ordered HfSe<sub>1.5</sub>S<sub>0.5</sub>, freestanding sheet by DFT (LDA) (remark: doubtful: the cell and its end members may not have kept one structure) => energy of mixing from HfS2 and HfSe2 as such sheets 1.260 meV/atom